monoclinic Mo3S7SeTi (No. 6), neutral S antisite on the Mo site (S_Mo) (next to 5 S and 1 Se), 24-site supercell by vdW-DF-cx → DOS within ~0.4 eV of EF 0.431 states/eV per atom
trigonal Hf4S3Se4Te (No. 156), Lu substitutional on Hf (Lu_Hf) (site 2 of 4), 1 in every 12 substituted by r²SCAN+D3(BJ) → DOS within ~0.4 eV of EF 0.142 states/eV per atom
tetragonal Ba2Cu3PdSb4 (No. 115), neutral Sb vacancy (V_Sb) (site 1 of 3), 30-site supercell by r²SCAN → DOS within ~0.4 eV of EF 0.392 states/eV per atom
rhombohedral AgAlAu4Zn2 (No. 166) by r²SCAN → DOS within ~0.4 eV of EF 0.253 states/eV per atom
orthorhombic AuCu (No. 51), neutral Au vacancy (V_Au), 32-site supercell by HSE06 → DOS within ~0.4 eV of EF 0.224 states/eV per atom
tetragonal HfSeTa (No. 129), neutral native Se interstitial (Se_i), 24-site supercell by r²SCAN+D3(BJ) → DOS within ~0.4 eV of EF 0.304 states/eV per atom
tetragonal CrN (No. 139), H substitutional on N (H_N), 1 in every 16 substituted by rVV10 → DOS within ~0.4 eV of EF 0.438 states/eV per atom, total spin moment per cell 0.001 μB, maximum spin magnetic moment on a single atom 2.308 μB
monoclinic Hf2Se5Te3 (No. 6) by HSE06 → DOS within ~0.4 eV of EF 0.093 states/eV per atom, E_mix (ref. HfTe4 and HfSe4, both P4/mcc) 1.069 meV atom⁻¹